Calculated properties

[LDA] monoclinic ZrSnSe2S2 (P2/m, monoclinic), periodic 2/2 multilayer: theoretical energy band gap = 0.0 eV
[GLLB-SC] anatase (TiO2): theoretical energy band gap = 4.3 eV; vs experiment: band gap = 3.2 eV (anatase, bulk value)